Calculated properties

Crystal	Space group	Functional	Result	observed
MoO3	Pmc21	r2SCAN+U	D_calc 4.39 g/cm3; ΔE vs. competing phases 15 meV/atom	MoO3 (molybdite, Pnma): density = 4.71 g/cm³ (299 K, X-ray density)
Ac₃Cu₃Bi₄	I4̄3d, cubic	r2SCAN	D_calc 10.26 g/cm3; ΔE vs. competing phases 46 meV/atom; cohesion energy 3.87 eV atom⁻¹	-
KSrP	P4/nmm	r2SCAN+rVV10	D_calc 2.47 g/cm3; ΔE vs. competing phases 60 meV/atom; cohesion energy 3.01 eV atom⁻¹	-
ordered GeSb₀.₅As₁.₅	Pbam, orthorhombic	r2SCAN+rVV10	D_calc 5.43 g/cm3; ΔE vs. competing phases -7 meV/atom; cohesion energy 3.40 eV atom⁻¹	-
Ba₂MgTe₃	Pnma, orthorhombic	r2SCAN	D_calc 4.97 g/cm3; ΔE vs. competing phases 6 meV/atom; cohesion energy 3.86 eV atom⁻¹	-
GeTe₃	P4/mmm, tetragonal	r2SCAN+rVV10	D_calc 6.42 g/cm3; ΔE vs. competing phases 107 meV/atom; cohesion energy 2.82 eV atom⁻¹; total DOS at the Fermi energy 0.32 per eV per atom	-
TiMoC₂	R3̄m, rhombohedral	r2SCAN	D_calc 6.85 g/cm3; ΔE vs. competing phases 109 meV/atom; cohesion energy 6.91 eV atom⁻¹; total DOS at the Fermi energy 0.31 per eV per atom	-
Zn₅GeAs₂S₄	P4̄m2, tetragonal	r2SCAN	D_calc 4.56 g/cm3; ΔE vs. competing phases 22 meV/atom; cohesion energy 3.11 eV atom⁻¹	-
ordered In₀.₈₇₅Ga₀.₁₂₅Se	P6₃mc, hexagonal	r2SCAN	D_calc 5.17 g/cm3; ΔE vs. competing phases 8 meV/atom; cohesion energy 3.17 eV atom⁻¹	-
Sc₃AsSe₂	Immm, orthorhombic	r2SCAN	D_calc 4.97 g/cm3; ΔE vs. competing phases 6 meV/atom; total DOS at the Fermi energy 0.49 per eV per atom	-
chromium niobate (CrNbO₄)	P2/c, monoclinic	r2SCAN+U	D_calc 5.42 g/cm3; ΔE vs. competing phases -22 meV/atom	-
strontium titanate (SrTiO₃)	R3m, rhombohedral	r2SCAN	D_calc 5.09 g/cm3; ΔE vs. competing phases -47 meV/atom; cohesion energy 6.45 eV atom⁻¹	SrTiO3 (tausonite, cubic perovskite, Pm-3m): density = 5.12 g/cm³
CeSn7O16	P21/c	HSE06	D_calc 6.85 g/cm3; ΔE vs. competing phases 39 meV/atom	-
WO3	P21/c	r2SCAN+U	D_calc 7.27 g/cm3; ΔE vs. competing phases -57 meV/atom	WO3 (triclinic, P-1): density = 7.16 g/cm³
Zn2Mo3O8	P63mc	r2SCAN+U	D_calc 6.35 g/cm3; ΔE vs. competing phases 94 meV/atom	-
CuCoO₂	P6₃/mmc, hexagonal	r2SCAN+U	D_calc 6.52 g/cm3; ΔE vs. competing phases -16 meV/atom	-